First-principles data

compound; space group; functional; remark; enthalpy of mixing ΔH_mix from the R3m end members In₂SeS and In₂SeTe [meV/atom]
In₆Se₃Te₂S; Cm, #8; PBE+D3; doubtful: it includes the strain energy of another functional's geometry; -3.948